PdIn5 (#123), +0.75% uniaxial strain along [110] | optB88-vdW | calculated band gap 0.00 eV
α-NbPd3, -3% biaxial strain in the (110) plane | PBEsol+DMFT | largest persistent d-electron local moment in the paramagnet 0.151 μ_B | maximum equal-time d-shell moment 1.764 μ_B | QP mass enhancement 1.139
LaLuO3 (#156) | SevenNet-0 (machine-learned potential) | cell volume per atom 14.8 Å^3/atom
AtBr2Cl (#36) | optB86b-vdW | orientationally averaged effective hole mass (harmonic average) 1.444 m_e